First-principles data

r2SCAN meta-GGA predicts that orthorhombic V-Rh-Pt compound VRhPt<sub>2</sub> (#38) has a net magnetic moment μ of 0.1 μB/atom.
r2SCAN meta-GGA gives rhombohedral zirconium titanium sulfide ZrTi<sub>4</sub>S<sub>8</sub> (#166) a net magnetic moment μ of 0.1 μB/atom.
r2SCAN meta-GGA gives hexagonal chromium manganese phosphide CrMnP (#189) a net magnetic moment μ of 0.5 μB/atom.
r2SCAN meta-GGA predicts that Pu2TcAu (P4/mmm) has a net magnetic moment μ of 2.5 μB/atom.